First-principles data

Q: What does hybrid DFT (HSE06) give for Ag₄Cd₂Sn₂Te₇Se [Cm] (far configuration)?
A: The lattice parameter a is 27.32 Å, the unit-cell parameter b is 9.130 Å, the cell parameter along the c axis is 9.073 Å and the d_min(Se–Se) is 7.867 Å.

Q: What does hybrid DFT (HSE06) give for a neutral S monovacancy (V(S)) (6-fold site) in NaCdSbS₃ [C2/c] (24-atom cell, chemical potentials of the pure elements) (remark: doubtful: it includes the strain energy of another functional's geometry)?
A: The energy of formation is 2.1 eV.